Calculated properties

Calculations on Sb incorporated on the Mo sublattice (SbMo) in rhombohedral molybdenum(IV) sulfide with r2SCAN+rVV10 yield a shortest Sb–S bond length, q = 0 of 2.52 Å, a distance of the Sb atom from the lattice site, charge 0 of 0.05 Å, a shortest Sb–S bond length, q = -1 of 2.52 Å and a distance of the Sb atom from the lattice site, charge -1 of 0.02 Å.